| formula | system | method | remark | nuclear quadrupole coupling constant C_Q of ¹⁷O [MHz] | asymmetry parameter of the nuclear quadrupole interaction |
|---|---|---|---|---|---|
| low-density a-InGaZnO₄ model with ρ = 5.53 g·cm⁻³ | O atom (bonded to 2 Ga and 1 Zn at 1.84 to 1.89 Å), defect-free quenched configuration #7 | DFT-r2SCAN | such values missed their lab check; a learned potential made the glass | 5.30 | 0.14 |